rev-vdW-DF2 predicts that protonation of adsorbed acac by HCOOH* to form Hacac* and HCOO* on Mo(321) (Hacac: acetylacetone (enol), acac: acetylacetonate) (remark: the barrier may be too low, as DFT didn't follow the whole path) has an O-H bond length in the transition state (breaking bond) of 1.44 Å, an O···H distance in the TS geometry (bond making) of 1.09 Å, a rigid-slab imaginary frequency at the first-order saddle point, given as a positive number of 341 cm⁻¹, a total net Bader charge of the adsorbed species in the TS geometry of -2.90 e and a ZPVE correction to the forward barrier height of -0.11 eV.
rev-vdW-DF2 gives *CH<sub>3</sub>CHOH → *CH<sub>3</sub>CHO + *H over Ir(111) an O-H bond length in the transition state (breaking bond) of 1.43 Å, a rigid-slab imaginary frequency at the first-order saddle point, given as a positive number of 1030 cm⁻¹, a total net Bader charge of the adsorbed species in the TS geometry of -0.19 e and a ZPVE correction to the forward barrier height of -0.19 eV.